Calculated properties

Compound  Space group  Theory  Remark  Formation energy [eV per atom]
Ba2SrMoO6  Fm-3m  MS-PBEl  -  -2.56
Li8Ge  I4/mmm  PBEsol  -  -0.14
V3Re4  R-3  OFR2  doubtful: it includes the strain energy of another functional's geometry  -0.33
Pd3TeS3Se2  P3m1  HSE06+D3(BJ)  doubtful: it includes the strain energy of another functional's geometry  -0.31